Calculated properties

Q: What does DFT-PBEsol give for SrCaPtAl (11-20) (#160) (film thickness 8.6 Å)?
A: The work function is 3.3 eV.

Q: What does DFT-PBEsol give for the (110) surface of CoPt3 (P4/mmm) (3.8 Å film)?
A: The work function is 5.6 eV.

Task: estimate the hybrid DFT (HSE06) result for the (110) surface of TiRuRhZn (P4mm) (6.5 Å film).
Answer: work function 4.6 eV

Task: estimate the HSEsol result for CuSn2 (100) (#62) (film thickness 10.7 Å).
Answer: work function 4.4 eV

Task: estimate the DFT-PBEsol result for Y5SiSe4 (100) (#87) (film thickness 13.6 Å).
Answer: work function 2.8 eV

Task: estimate the rev-vdW-DF2 result for a (110)-oriented film of Ti3WRu2 (t ≈ 9 Å, outermost Ru atoms replaced with Pt).
Answer: work function 4.7 eV

Task: estimate the AM05 result for the (010) surface of HfNbTi2O8 (Cmmm) (10.0 Å film) (remark: doubtful).
Answer: work function 4.4 eV

Q: What does HSE03 give for Ti3Ir (010) (#71) (film thickness 4.4 Å)?
A: The work function is 4.3 eV.

Task: estimate the DFT-PBEsol result for the (110) surface of UAs (Pm-3m) (9.8 Å film).
Answer: work function 3.6 eV

Q: What does rMS-RPBEl give for the (100) surface of V2WCr3 (Cmmm) (8.3 Å film)?
A: The work function is 4.6 eV.

Task: estimate the HISS result for MgVRu2 (110) (#123) (film thickness 6.3 Å).
Answer: work function 4.4 eV

Task: estimate the hybrid DFT (HSE06) result for MgSc2Ir (110) (#123) (film thickness 4.4 Å).
Answer: work function 3.4 eV

Q: What does optB88-vdW give for TaMo2C (11-20) (#194) (film thickness 7.5 Å)?
A: The work function is 4.0 eV.

Task: estimate the DFT-PBEsol result for Sc5SiS4 (110) (#87) (film thickness 11.6 Å).
Answer: work function 2.8 eV

Task: estimate the optB88-vdW result for Cs2NbCl4I2 (100) (#139) (film thickness 7.7 Å) (remark: doubtful).
Answer: work function 4.5 eV

Q: What does WC give for the (10-10) surface of BaSr (P-3m1) (11.0 Å film)?
A: The work function is 2.4 eV.

Q: What does r2SCAN+rVV10 give for Ag2CuAl2 (11-20) (#160) (film thickness 7.1 Å)?
A: The work function is 4.3 eV.

Task: estimate the DFT (r2SCAN) result for a (100)-oriented film of LaPdGaAl2 (t_film ≈ 9 Å, surface ∥ parent {100}_tet, Tl replacing the outermost Al).
Answer: work function 4.0 eV

Q: What does r2SCAN+SOC give for Sc2PdCu2 (100) (#139) (film thickness 9.9 Å)?
A: The work function is 3.7 eV.

Task: estimate the DFT (r2SCAN) result for TaPd2 (001) (#139) (film thickness 16.7 Å).
Answer: work function 5.1 eV

Q: What does DFT (r2SCAN) give for Cu5GaAl2 (100) (#139) (film thickness 6.3 Å)?
A: The work function is 4.7 eV.

Task: estimate the DFT-PBEsol result for a (001) film of Mg6Pt5Ag (about 14 Å thick ({101} on the underlying tetragonal axes)).
Answer: work function 4.3 eV

Task: estimate the r2SCAN+SOC result for SrPdSi3 (100) (#107) (film thickness 8.5 Å).
Answer: work function 3.8 eV

Q: What does hybrid DFT (HSE06) give for a (110)-oriented film of Pd2AgSb (around 9 Å in thickness, indices relative to the ordered structure's axes, outermost Ag exchanged for Au)?
A: The work function is 4.9 eV.